First-principles data

According to r²SCAN, zinc replacing aluminum in CrFe2AlB4 in Pmmm, No. 47 (sublattice concentration 1/4) has a density of states within about 0.4 eV of the Fermi level of 0.330 states/eV per atom, a spin polarisation near the Fermi level of 6.46 %, a net spin moment of the cell of 13.11 μB and a largest spin moment on one atom of 1.562 μB. According to GAM, a (001)-oriented film of Ir2O2F3 (thickness ≈ 11 Å, indices referred to the ordered cell, Br substituted for the outermost F) (remark: doubtful: the cells may be in different spin or electronic states, so their differences needn't come from the stated change) has a density of states within about 0.2 eV of the Fermi level of 0.475 states/eV per atom. According to PBEsol, SrNi2Si(100) surface in Pmmn, No. 59 (7.9 Å slab) has a surface energy of 1.44 J/m². According to BLYP, Hf4Bi5Sb3 in Fmm2, No. 42 has a calculated band gap of 0.00 eV. At the r²SCAN level, aluminum replacing magnesium in MgPd4In3 in I4/mmm, No. 139 (sublattice concentration 1/4) (remark: doubtful) shows a substitution energy of 0.01 eV. According to PBEsol, Cu substituting for Hf in HfGeO4 in I41/a (1 in 8) has a net spin moment of the cell of 2.963 μB and a largest spin moment on one atom of 0.894 μB. According to HSE06+D3(BJ), a sheet of CoO2 in R-3m (4 layers) (remark: doubtful) has a calculated band gap of 2.44 eV. According to PBEsol+DMFT, FeCo4Ga5 in P4/mmm, No. 123 has a largest lasting moment of a d shell in the paramagnet of 0.507 μB, a largest instantaneous moment of a d shell of 1.760 μB and a mass enhancement of the quasiparticles of 1.535.